With r²SCAN+rVV10 with HSE06 band edges, we obtain for cubic PrN (100) on top of cubic MgS (100), coincidence cell 2 (remark: 4f levels left out) a valence-band edge of PrN above that of MgS of 1.69 eV and a conduction-band edge of PrN above that of MgS of -1.73 eV.
With r²SCAN+rVV10, we obtain for the 1L WSSe (Se side down)/NbS₂ interface a W_ad (unrelaxed) of 0.347 J m⁻², a vertical distance between the monolayer and the surface of 3.30 Å, a work function Φ of the contact of 6.29 eV and an E_vac(with sheet) − E_vac(without sheet) of -0.316 eV.
With r²SCAN+rVV10, we obtain for a cubic BaS (100)/trigonal GeO₂ (01-11) junction, coincidence cell 2 a minimum atom–atom distance between film and substrate of 1.73 Å.
With r²SCAN+rVV10, we obtain for Im-3m Li(110) on Im-3m Fe(110) a W_sep of 2.21 J m⁻², a minimum atom–atom distance between film and substrate of 2.51 Å and a contact potential difference Φ(Li) − Φ(Fe) of -1.77 eV.
Calculations on the interface between Cu and CdS (10-10) with r²SCAN with HSE06 band edges (remark: this method failed a lab check: a barrier's change between two contacts on one III–V crystal; this method failed a lab check: a barrier's change between two nitrides or other such compounds on Si or Ge) yield an n-type SBH of 0.192 eV and a p-type SBH of 1.97 eV. In experiments on Cu on CdS, the Schottky barrier for electrons is 0.5 eV (300 K, n-type).
With r²SCAN+rVV10 with HSE06 band edges, we obtain for skutterudite IrAs₃ (110) on top of cubic TiNiSn (110) a valence-band edge of IrAs₃ above that of TiNiSn of 0.822 eV and a conduction-band edge of IrAs₃ above that of TiNiSn of 0.955 eV.
With a dielectric-dependent hybrid + SOC, we obtain for the KNbₓSb₁₋ₓO₃ (x = 0.5)/CaZrO₃ heterojunction grown on CaZrO₃(001) (remark: this method failed a lab check: barrier for electrons) a conduction-band edge of CaZrO₃ above that of KNb₀.₅Sb₀.₅O₃ of 1.76 eV.
Calculations on F-43m ScNiSb(110) on Fd-3m ZnRh2O4(110) with r²SCAN+rVV10 with HSE06 band edges yield a valence-band edge of ScNiSb above that of ZnRh₂O₄ of 1.95 eV and a conduction-band edge of ScNiSb above that of ZnRh₂O₄ of -0.624 eV.
With r²SCAN+rVV10 with HSE06 band edges, we obtain for an orthorhombic NbB (001)/monoclinic BiSe₂ (10-1) stack (remark: this method failed a lab check: a barrier's change between two metals on one substrate) a p-type SBH of 0.590 eV.
With r2SCAN, we obtain for LiNi4Zn8 (space group I4/mmm) a shear modulus of elasticity of 52 GPa and a Young modulus of 134 GPa.
With r2SCAN, we obtain for the interface between Be and CdTe (110) an energy per unit interface area of 1.77 J m⁻².
With r²SCAN+rVV10, we obtain for a hexagonal ScB₂ (0001)/palmierite-type Ba₃P₂O₈ (0001) junction a minimum atom–atom distance between film and substrate of 3.45 Å and an interface dipole of 1.44 eV.
With r²SCAN+rVV10, we obtain for R-3c Ti2O3(0001) on P-62m TaN(10-10), fit 2 a minimum atom–atom distance between film and substrate of 1.91 Å.
With r²SCAN+rVV10, we obtain for a hexagonal NdGa₂ (0001)/tetragonal Ag₄SiO₄ (101) junction (remark: this method failed a lab check: work of separation) a W_sep of 4.42 J m⁻².
With HSE06 with r²SCAN's spin-orbit shift, we obtain for a bilayer with TeO₂ on top of HfS₂ a calculated E_g(HfS₂) of 2.01 eV and a calculated E_g(TeO₂) of 3.67 eV.
Calculations on a bilayer with MoSeTe on top of ZrSeS with r²SCAN+rVV10 with HSE06 band edges (remark: unreliable, as it has next to no gap) yield a conduction-band edge of MoSeTe above that of ZrSeS of 1.32 eV.
With r²SCAN+rVV10, we obtain for a rhombohedral MoB₂ (10-14)/tetragonal AlGaAs₂ (100) [zincblende (110)] junction (remark: this method failed a lab check: work of separation) a W_sep of 1.58 J m⁻².
With r²SCAN+rVV10, we obtain for an orthorhombic YCuS₂ (100)/trigonal Nd₂O₂Se (01-11) junction a W_sep of 0.869 J m⁻², a minimum atom–atom distance between film and substrate of 2.21 Å and an interface dipole of 1.36 eV.
Calculations on a rhombohedral Ni₃C (11-23)/rhombohedral Pd₂₀Te₇ (11-20) junction with r²SCAN+rVV10 yield a W_sep of 2.86 J m⁻², a minimum atom–atom distance between film and substrate of 2.08 Å and a contact potential difference Φ(Ni₃C) − Φ(Pd₂₀Te₇) of 0.207 eV.
With r²SCAN+rVV10 with HSE06 band edges, we obtain for tetragonal Cu₂WS₄ (001) on top of anosovite-type Ta₃N₅ (110) a valence-band edge of Cu₂WS₄ above that of Ta₃N₅ of -0.654 eV and a conduction-band edge of Cu₂WS₄ above that of Ta₃N₅ of -0.587 eV.
Calculations on trigonal CaCd₂Sb₂ (0001) on top of rhombohedral SbI₃ (0001) with r²SCAN+rVV10 with HSE06 band edges yield a valence-band edge of CaCd₂Sb₂ above that of SbI₃ of 2.19 eV and a conduction-band edge of CaCd₂Sb₂ above that of SbI₃ of 0.577 eV.
Calculations on cubic AlP (110) on top of cubic TlBr (110) with r²SCAN+rVV10 with HSE06 band edges yield a valence-band edge of AlP above that of TlBr of 0.682 eV and a conduction-band edge of AlP above that of TlBr of 1.10 eV.
Calculations on Pnma LaFeO3(110) on R-3 NaBiO3(0001) with r²SCAN+rVV10 with HSE06 band edges yield a valence-band edge of LaFeO₃ above that of NaBiO₃ of 1.71 eV and a conduction-band edge of LaFeO₃ above that of NaBiO₃ of 2.73 eV.
With r2SCAN, we obtain for the Ag₁₃Cu₂₇(011) surface (space group P1, No. 1) a surface formation energy of 1.29 J m⁻².